Calculated properties

Mo2W2ZrHf in Imm2 by vdW-DF-C09 => formation energy -0.1 eV per atom
H4MgZnO4 in C2/m by r2SCAN+D3(BJ) => formation energy -1.6 eV per atom
Pb2Ga2ZrSr in Amm2 by PET-OMat-S (machine-learned potential) => formation energy -0.2 eV per atom
Zn2BTaAs4 in I-4 by DFT-LDA (remark: doubtful: it includes the strain energy of another functional's geometry) => formation energy 0.1 eV per atom
ScAsSe2Te2 in P-6m2 by PET-OMat-S (machine-learned potential) (remark: doubtful: it includes the strain energy of another functional's geometry) => formation energy -0.5 eV per atom
AlYN2 in P3m1 by GGA-PBE (remark: doubtful: it includes the strain energy of another functional's geometry) => formation energy -1.5 eV per atom
lithium metaphosphate in R-3c by GGA-PBEsol => formation energy -2.1 eV per atom; vs experiment: LiPO3 (monoclinic, P2/c): formation enthalpy = -1254.8 kJ/mol, or -2.601 eV/atom (298 K)
Y2Sc5InN8 in C222 by DFT-LDA => formation energy -2.0 eV per atom